Calculated properties

## Pt4RuTa (space group F-43m), keeping the TaRuNi4 lattice
r2SCAN results
density of states within about 0.2 eV of the Fermi energy: 0.699 states/eV per atom

## Ti3S4Se2 (space group Cm)
r2SCAN results
density of states within about 0.2 eV of the Fermi energy: 0.135 states/eV per atom

## AgTi (space group Pmma), under biaxial strain of +1.2% in the (010) plane
r2SCAN results
density of states within about 0.2 eV of the Fermi energy: 0.721 states/eV per atom
⟨v_F⟩: 3.959 10⁵ m/s
near-E_F spin polarization: 0.38 %
largest local magnetic moment (spin contribution): 1.184 Bohr magnetons
mean biaxial stress (tension positive): 1.927 GPa

## AlZnAuTi (space group Pmmm)
HSE06 results
density of states within about 0.2 eV of the Fermi energy: 0.422 states/eV per atom
⟨v_F⟩: 5.688 10⁵ m/s
Hill-averaged shear modulus G_H: 61.55 GPa
Young's modulus (Voigt–Reuss–Hill average): 159.5 GPa
VRH Poisson's ratio: 0.295
v_L (polycrystal): 4.873 km/s

## CdI2-type HfTe2, at a pressure of 1 GPa
r2SCAN+D3(BJ) results
density of states within about 0.2 eV of the Fermi energy: 0.188 states/eV per atom
⟨v_F⟩: 3.920 10⁵ m/s

## Ga4AsBi3 (space group R3m)
LDA results
density of states within about 0.2 eV of the Fermi energy: 0.103 states/eV per atom

## Zn3WTi4 (space group P4/mmm)
rMS-RPBEl results
density of states within about 0.2 eV of the Fermi energy: 0.691 states/eV per atom

## Ti3Ta (space group I4/mmm)
PBEsol+SOC results
density of states within about 0.2 eV of the Fermi energy: 1.644 states/eV per atom
⟨v_F⟩: 2.655 10⁵ m/s

## Ag2NiSi (space group I4/mmm)
PBEsol results
density of states within about 0.2 eV of the Fermi energy: 0.429 states/eV per atom
⟨v_F⟩: 6.532 10⁵ m/s

## Al5PdY3 (space group P-62m)
r2SCAN results
density of states within about 0.2 eV of the Fermi energy: 0.291 states/eV per atom

## Al3GaLa (space group I4mm)
PBEsol+D3(BJ) results
density of states within about 0.2 eV of the Fermi energy: 0.451 states/eV per atom

## AuNiRhTa (space group I-4m2)
WC results
density of states within about 0.2 eV of the Fermi energy: 0.403 states/eV per atom
⟨v_F⟩: 4.886 10⁵ m/s

## NiFe5 (space group P4/mmm), +3% strain applied along the [001] axis
HSE06 results
remark: not the ground state
density of states within about 0.2 eV of the Fermi energy: 0.412 states/eV per atom
near-E_F spin polarization: -42.44 %
largest local magnetic moment (spin contribution): 3.227 Bohr magnetons
E_strain: 5.276 meV per atom
uniaxial tensile stress (negative in compression): 4.123 GPa

## RuB (space group P63/mmc)
mBEEF results
density of states within about 0.2 eV of the Fermi energy: 0.679 states/eV per atom
⟨v_F⟩: 4.318 10⁵ m/s

## WPd3 (space group I4/mmm), on the lattice of NbPd3
r2SCAN+SOC results
density of states within about 0.2 eV of the Fermi energy: 0.643 states/eV per atom
⟨v_F⟩: 3.835 10⁵ m/s

## Ru4CrNb3 (space group Im-3m)
r2SCAN results
density of states within about 0.2 eV of the Fermi energy: 0.731 states/eV per atom
near-E_F spin polarization: 45.75 %
largest local magnetic moment (spin contribution): 3.342 Bohr magnetons